Calculations on SrNiIrP₂ (I-4m2, #119) with DFT (r2SCAN) yield a mean atoms-in-molecules (AIM) charge on Sr of 1.43 e, a mean atoms-in-molecules (AIM) charge on Ni of 0.18 e, a mean atoms-in-molecules (AIM) charge on Ir of -0.55 e and a mean atoms-in-molecules (AIM) charge on P of -0.53 e.

Calculations on Y₂Ir₃CuAl₄ (P-4m2, #115) with DFT (r2SCAN) yield a real permittivity ε′ at 633 nm of -5.9 and an imaginary dielectric function ε_2(633 nm) of 16.

With DFT (r2SCAN), we obtain for FePd₉Cu₂ (P4/mmm, #123) a Fe–Pd nearest-neighbor distance of 2.71 angstrom, a Pd–Cu nearest-neighbor distance of 2.71 angstrom and a nearest-neighbour Pd–Pd distance of 2.71 angstrom.

With DFT (r2SCAN), we obtain for fcc PuH₂ a mean atoms-in-molecules (AIM) charge on Pu of 1.42 e and a mean atoms-in-molecules (AIM) charge on H of -0.71 e.